Calculated properties

orthorhombic IrZnIn (space group #47)
functional: r²SCAN
E_form: -0.28 eV per atom

hexagonal Ba5Mg18Si13 (space group #189)
functional: r²SCAN
E_form: -0.34 eV per atom

tetragonal Sr2MgAg (space group #123)
functional: r²SCAN
E_form: -0.12 eV per atom

hexagonal LaZnIn (space group #194)
functional: r²SCAN
E_form: -0.50 eV per atom

triclinic Sn2Si2O7 (space group #2)
functional: r²SCAN
E_form: -2.32 eV per atom

orthorhombic Ba4SrMo3O12 (space group #71)
functional: r²SCAN+U
E_form: -2.69 eV per atom

rhombohedral BiGa3(BO3)4 (space group #155)
functional: r²SCAN
E_form: -2.25 eV per atom

monoclinic Ni13Al4Sb2Si2O28 (space group #12)
functional: r²SCAN+U
E_form: -1.94 eV per atom

Mg2Rh3Sb (space group P-3m1)
functional: r²SCAN
E_form: -0.64 eV per atom

orthorhombic Ti2Bi (space group #63)
functional: r²SCAN
E_form: -0.18 eV per atom

monoclinic Ag5Cr2F12 (space group #12)
functional: r²SCAN+U
E_form: -1.97 eV per atom

orthorhombic Ni2PdSi (space group #63)
functional: r²SCAN
E_form: -0.45 eV per atom

HfRu3B (space group Pm-3m)
functional: r²SCAN
E_form: -0.52 eV per atom

triclinic NaCu(IO3)3 (space group #2)
functional: r²SCAN
E_form: -0.60 eV per atom

rhombohedral Ag6NbCl12 (space group #148)
functional: r²SCAN+rVV10
E_form: -0.93 eV per atom

Zr11Sb18 (space group I-42d)
functional: r²SCAN
E_form: -0.66 eV per atom

tetragonal La4AuIn3 (space group #123)
functional: r²SCAN
E_form: -0.68 eV per atom

trigonal ordered Mg0.2Zn0.8O (space group #156)
functional: r²SCAN
E_form: -1.88 eV per atom

rhombohedral KAuI2 (space group #166)
functional: r²SCAN+rVV10
E_form: -0.72 eV per atom

orthorhombic Ba2Ni2Au (space group #71)
functional: r²SCAN
E_form: -0.16 eV per atom

cubic MnNpF6 (space group #225)
functional: r²SCAN+U
E_form: -3.59 eV per atom

triclinic BaSr2Si3O9 (space group #2)
functional: r²SCAN
E_form: -3.26 eV per atom

orthorhombic V2Fe2Co (space group #36)
functional: r²SCAN
E_form: 0.06 eV per atom

trigonal Cs3PuNb2O8 (space group #164)
functional: r²SCAN
E_form: -2.75 eV per atom